oxygen interstitial (O_i) in the vicinity of the SiO<sub>2</sub>–4H-SiC(1-100) interface, interface 2, site 0.0 Å inside 4H-SiC, bonding (1C, 1Si) at +1 and 2Si at -2 | HISS (remark: one site in one model; its rebonding leaves an atom further out short of a bond; the defect moves or rebonds away from this site; its depth differs with its charge; the same calculation in HSE06 missed its lab check) | effective U for charge state -1: -0.76 eV
an O vacancy near the interface of nitrided SiO2 on Si(001), 4.0 Å into the amorphous SiO2 from interface 1, at a site bonded to 2 Si | HISS (remark: one site in one model; the same calculation in HSE06 missed its lab check) | effective U for charge state +1: -1.91 eV